Calculated properties

rev-vdW-DF2 on r2SCAN+rVV10 geometries gives the reaction Al-O + HCl → Al-Cl + H-O of one molecule with one Al-O bond in glassy Zr2Al2O7 (at one 1.78 Å bond between the attacked Al (bonded to 4 O) and the leaving O (bonded to 1 Al and 2 Zr, at 93° and 104° to the bond), selected for its low transition state) (remark: the same calculation in r2SCAN+rVV10 missed its lab check on reaction energies; a learned potential made the glass; other bonds change too; the search is unsure in glasses with a metal; the molecule falls apart with no barrier; the attacked bond doesn't fully break) a reaction energy (from the free gas and the empty glass, negative if favourable) of 0.15 eV.
LAK ΔSCF on r2SCAN geometries gives an In atom (with a share of the trapped electrons; neighbours O at 2.13, 2.15 and 2.24 Å; nearest metal Zn at 3.20 Å; 1.56 Å from the defect) at an O vacancy (charge 0; the missing O was bonded to 3 In; nearest metals In at 1.6 Å, In at 2.0 Å, In at 2.4 Å, Zn at 3.1 Å and In at 3.5 Å) in amorphous In-Zn mixed oxide with a molar In-to-Zn ratio of 2:1 (remark: not checked against measurements; a learned potential made the glass) a core-level In 3d binding-energy shift (relative to its element's mean in the defect-free film) of -0.24 eV.
HISS predicts that Ga-site Mg adjacent to Ga-site Li in α-gallium mononitride (total magnetic moment 2 μB for q = -1 and 1 μB for q = -2) (remark: the pair isn't bound at some charges; such values missed their lab check) has a relaxation energy (charge -1, from the geometry of charge -2) of 0.79 eV, a Huang Rhys factor (charge -1, from the geometry of charge -2) of 19, an effective phonon energy (charge -1, along the -1/-2 configuration coordinate) of 37 meV, a relaxation energy (charge -2, from the geometry of charge -1) of 0.90 eV, a Huang Rhys factor (charge -2, from the geometry of charge -1) of 19 and an effective phonon energy (charge -2, along the -1/-2 configuration coordinate) of 43 meV.
PBEsol on HSE06 geometries predicts that Si-site Mo in 4H-carborundum (4H polytype, charge -1, spin 3/2, on the quasi-cubic site of Si, about Cs symmetry, nucleus: Si with 4 C at 1.85 to 1.92 Å, 3.12 Å from the atom with the most spin) (remark: the isotropic part lacks core polarization) has an isotropic ²⁹Si hyperfine coupling a of -17.2 MHz and an axial ²⁹Si hyperfine coupling b (A∥ = a + 2b) of -0.72 MHz.
PBEsol ΔSCF on r2SCAN geometries gives Hf-site Sr adjacent to Zr-site La in ordered Hf0.5Zr0.5O2 [#7] (polar orthorhombic phase, Hf and Zr in alternate (001) planes, charge -1, atom: Sr with 7 O at 2.31 to 2.50 Å, part of the defect) (remark: such values missed their lab check, which had only other elements) a core-level Sr 3d binding-energy shift (relative to Sr on Hf's site at charge -2) of 0.60 eV.
G0W0@ωB97X-D3(BJ)//ωB97X-D3(BJ) gives gaseous Ta(SiMe3)F4 (name: tetrafluoro(trimethylsilyl)tantalum) (remark: not checked against measurements) a binding energy of occupied level 19 (counted from the highest, with levels of like energy grouped) of 17.3 eV, a binding energy of occupied level 20 (counted from the highest, with levels of like energy grouped) of 22.4 eV, a binding energy of occupied level 21 (counted from the highest, with levels of like energy grouped) of 23.3 eV, a binding energy of occupied level 22 (counted from the highest, with levels of like energy grouped) of 35.7 eV and a binding energy of occupied level 23 (counted from the highest, with levels of like energy grouped) of 36.5 eV.
r2SCAN+rVV10 predicts that Ru_n (n = 4) on a fluorinated α-Al2O3(0001) slab with 15.3 bridging F per nm² (minimum-energy surface-parallel geometry) (remark: its magnetic state differs between methods) has a shortest Ru-Ru distance within the cluster of 2.20 Å, a shortest distance to a surface F atom of 3.38 Å, a net Bader charge on the cluster of 0.10 e, a net Hirshfeld spin moment on the cluster of 0.0 μB and an adhesion energy against the free cluster frozen in this shape (positive if bound) of 0.43 eV.
r2SCAN on r2SCAN+rVV10 geometries predicts that an unsupported 6-cation-layer HfO2 (101) slab cleaved from the tetragonal P42/nmc phase (indexed on a 3.6 × 3.6 × 5.2 Å cell, with 2 H2O taken up on each face, doped with 2 N for O and 1 O vacancy per 45 Å² cell, dopants in the second cation layer at the face with the lower vacuum level before doping) (remark: not checked against measurements; includes the doped film's leaving its phase; sensitive to the arrangement of H) has a change on doping in the vacuum-level step (face with the higher vacuum level before doping minus face with the lower vacuum level before doping) of 0.18 eV.
r2SCAN + harmonic transition-state theory predicts that an O dangling bond (backed by one Si) near the interface of SiO2 on Si(001) (model 3) (5.3 Å into the amorphous SiO2 from interface 1, total charge 0, reaction: O-H + H′2 → O-H′ + HH′) (remark: one path at one site in one model; the products have a lower arrangement; only H's modes are counted; no tunnelling; the same calculation in HSE06 missed its lab check) has a kinetic isotope effect on the reverse rate, hydrogen over deuterium (at 125 °C) of 3.0 and a kinetic isotope effect on the reverse rate, hydrogen over deuterium (at 400 °C) of 2.5.
rev-vdW-DF2 gives H2O* → OH* + H* on Ru(0001) precovered with 5.9 C2H5/nm² (1.02 nm² of surface per periodic cell) (remark: this method missed its lab check on clean surfaces' barriers) an activation barrier from the adsorbed reactant of 0.65 eV, a reverse activation barrier from the separately adsorbed products of 1.05 eV and an energy of the transition state relative to the gas-phase reactant of 0.44 eV.
DFT-r2SCAN gives an O atom (bonded to 4 In; 3.70 Å from the defect) at interstitial H (charge -1; as a hydroxyl; nearest metals In at 2.7 Å, In at 2.8 Å, Zn at 2.9 Å, In at 3.2 Å and In at 3.3 Å) in In-Ga-Zn oxide (amorphous, 10:1:1 metal atomic ratio) (remark: not checked against measurements; a learned potential made the glass; it may ionize in a larger cell; metals trap two of the electrons, and in HSE06 such forms are almost never as stable as charge +1; without the cell's charged background, about 0.2 eV higher per unit of positive charge; with the core hole its sign may differ) an initial-state O 1s binding-energy shift (relative to its element's mean in the defect-free film) of 0.15 eV and an initial-state O 1s binding-energy shift (relative to the same atom without the defect) of 0.05 eV.
rev-vdW-DF2 gives gaseous CdC14H28N2S4 in the saturated vapor over solid Cd2(C7H14NS2)4 (C7H14NS2 has SMILES CC(C)N(C(=S)[S-])C(C)C) (molecular crystal, space group P21/c, 2 formula units per primitive cell) (remark: this method missed its lab check on differences between like compounds; melting and decomposition are ignored; this method overstates metal-organics' vapor pressures, on average over tenfold; this functional's sublimation energies depend on the pseudopotentials) a mole fraction (at the temperature where the vapor pressure is 1 Torr) of 1.
RPBE//rev-vdW-DF2 gives H2O2* dissociation to OOH* and H* on the Rh(111) surface at a Cp precoverage of 1.9 nm⁻² (1.57 nm² of surface per periodic cell) (remark: a reactant or product has no intact minimum; further bonds break past the saddle) an activation barrier from the adsorbed reactant of 0.61 eV.
rev-vdW-DF2//r2SCAN+rVV10 predicts that the reaction H2Se(g) → SeH* + H* (dissociative adsorption; SeH goes to the Ga atom and H to the P atom) at two bonded surface atoms (bare Ga and bare P) on bare (110) face of GaP (calculated in a cell of 1.25 square nanometers) (remark: r2SCAN+rVV10 missed its lab check on barriers) has an activation barrier (from the adsorbed state) of 0.66 eV, a transition-state energy (relative to the separated reactants) of -0.26 eV and a reverse barrier of 1.04 eV.
ωB97X-D3(BJ) gives gaseous ScH(iPr)2 (name: hydridodiisopropylscandium) a Hirshfeld charge on the Sc atom of 0.44 e, a Hirshfeld charge on the lone H on the central Sc of -0.27 e and a Hirshfeld charge on each isopropyl ligand of -0.09 e.
a mean-field microkinetic model on r2SCAN+rVV10//rev-vdW-DF2 (worse than guessing on published processes) predicts that AB-type thermal ALD of Mo on Mo(110) (A = Mo(CH2CHCH2)Cp(CO)2, B = H2O) (doses: 10 Pa for 2 s then 100 Pa for 10 s, with 5 s purges) (remark: this model missed its lab check; the precursor already loosens a ligand as it lands; the model has no sink for the precursor's carbon, so any that stays limits growth; saturation is unsure, as dense layers rebuild the surface; self-limited growth, with solid MoC favoured) has a net Mo growth per cycle (400 °C) of 0.38 atoms/nm².